Q: What does DFT-PBEsol give for a neutral V_As center (next to 2 Al and 2 Ga) in ordered Ga0.2Al0.8As [Imm2] (simulation box of 30 atoms)?
A: The theoretical largest eigenvalue gap in the neighborhood of the Fermi level is 0.572 eV and the theoretical highest occupied to lowest unoccupied eigenvalue gap is 0.000 eV.

Task: estimate the DFT-PBEsol result for an As_Sb center in rhombohedral Sb (1 out of 32) (remark: doubtful).
Answer: density of states within about 0.4 eV of the Fermi energy 0.170 states/eV per atom